With r2SCAN meta-GGA, we obtain for Ti5WRu4 [P4/mmm] (at a pressure of 8 GPa) a volume per atom of 14.3 Å3/atom.
With PET-OMat-S (machine-learned potential), we obtain for MnFeCo3Ni2Pd [C2/c] a transverse sound velocity v_t of the polycrystalline aggregate of 2.922 km/s and a θ_D^el of 427.1 K.
Calculations on Nb5V2 [I4/mmm] with r2SCAN meta-GGA yield a volume per atom of 16.7 Å3/atom.
Calculations on CuBr3 [R-3m] with GFN1-xTB (tight binding) yield a volume per atom of 26.2 Å3/atom.
With r2SCAN meta-GGA, we obtain for SrPt2O6 [P-31m] a formation enthalpy of -1.15 eV/atom.
Calculations on LaCoSi [P4/nmm] with DFT (PBEsol) yield a magnetic moment per atom of 0.10 μB per atom.
Calculations on Zr3Ni4Sb2As2 [I-42m] with HSE06 hybrid DFT yield a computed minimum direct band gap of 1.370 eV.
Calculations on Cd3SnSe2Te2 [R3m] with PET-MAD-S 1.6 (machine-learned potential) yield a lowest optical phonon frequency at Γ (imaginary shown as negative) of 32.72 cm⁻¹.